Simulation summary

compound & symmetry & functional & intensity reflection coefficient at 450 nm [%] & intensity reflection coefficient at 550 nm [%] & intensity reflection coefficient at 633 nm [%] & intensity reflection coefficient at 650 nm [%] \\
\hline
Y5Au2Sn & I4/mcm & r2SCAN & 42 & 47 & 54 & 54 \\
Ag3Au4Sn & I4/mmm, tetragonal & r2SCAN & 63 & 75 & 77 & 78 \\